Calculated properties

crystal	case	method	remark	intensity-weighted average harmonic wavenumber [cm⁻¹]
low-cristobalite SiO₂(101) (single-silanol coverage: 4.9 nm⁻²)	band of the Si-O stretch of OH bonded to Si (mixed with the motion of the slab's own bonds; 2 modes per cell) at the reacting site after the step O-H* + SiH2I2 → O-SiH2I* + HI, cell area 1.6 nm²	PBEsol	such values missed their lab check in r2SCAN+rVV10; the product may have lower forms	930